HfTiInN (10-10) surface in P-3m1, 8.2-Å-thick slab by PBEsol → work function 3.82 eV
Ba2Ag3In6 in P-62m by PET-OMAD-S (machine-learned potential) → lowest optical phonon at the zone centre (negative if imaginary) 43.82 cm⁻¹
Mn2CoAl in F-43m, Si substituting for Co, 1 in 8 by r²SCAN → lattice constant a 5.983 Å, mean distance from the doped site to its 8 nearest neighbours 2.681 Å, change in volume per atom 3.825 %
La2Pd4ZnAl3 in C222, neutral vacancy on the lanthanum sublattice, 30 atoms per supercell by r²SCAN → mean outward shift of the defect site's first shell of neighbours -0.036 Å, largest shift of a host atom 0.183 Å
BaSrZnP2 (100) surface in Cmc21, 4.2-Å-thick slab by r²SCAN → ionization energy 2.50 eV
MnAg6Pt2 in Immm by PET-OMat-S (machine-learned potential) → shear modulus (Hill average) 36.34 GPa, Young's modulus (Hill average) 98.66 GPa, highest zone-centre vibration of the computed cell 170.5 cm⁻¹, energy of mixing from MnPt8 and MnAg8 in the I4/mmm structure 5.335 meV/atom, Poisson's ratio (Hill average) 0.357, longitudinal speed of sound in a polycrystal 3.701 km/s
ordered GaTe0.5Se0.125S0.375 in Pm, substitutional bismuth on the tellurium site (site 4 of 4), 1 out of 8 by r²SCAN+D4 (remark: doubtful) → substitution energy 1.48 eV
Mg8Au3Bi2 in Cmmm by PBEsol → volume 22.8 Å³ per atom
NaRhS2 (11-20) surface in P-3m1, 7.2-Å-thick slab by PBEsol → computed smallest direct gap 0.341 eV
Y3Co (100) surface in Pnma, 6.9-Å-thick slab by PBEsol → work function 2.61 eV
AgNi2GaF8 in Cmmm by HISS (remark: doubtful) → hole mass (harmonic mean over directions) 2.651 m_e
NbPt2 in Immm, substitutional antimony on the niobium site, 1 out of 9 by r²SCAN+SOC → density of states within about 0.4 eV of the Fermi level 0.566 states/eV per atom
Y2CI2 in R-3m by rVV10 → electron effective mass 0.47 electron masses
Au, substitutional magnesium dopant, 1 out of 27 by r²SCAN (remark: doubtful) → substitution energy -1.50 eV
LaMnRuP2 in I-4m2, (100) surface, 10.0 Å film by MACE-MPA-0 (machine-learned potential) → surface energy 1.43 J/m²
KLiS (100) surface in P4/nmm, 17.1-Å-thick slab by BLYP → electron affinity 1.40 eV